Calculated properties

SevenNet-l3i5 (machine-learned potential) run on Mo2ZrTiN4 (P4mm) (remark: without LO-TO splitting) finished: highest-frequency Γ mode without LO–TO splitting = 671 1/cm